Computed values

When As₂Li₂NaY (space group P3̄m1, No. 164) is calculated with r2SCAN meta-GGA, the m* of holes parallel to the (001) plane is 1.2 m_e and the mh* (∥ c) is 0.13 m_e.